Computed values

| compound | symmetry | case | method | cell parameter a [angstrom] | c-axis lattice parameter [angstrom] | mean distance between the dopant and its 6 nearest neighbours [angstrom] | volume change per atom [%] |
|---|---|---|---|---|---|---|---|
| MgSiN2 | R-3m, #166 | substitutional Li on the Mg site, 1-in-7 replacement | r²SCAN | 2.821 | 14.48 | 2.163 | -0.668 |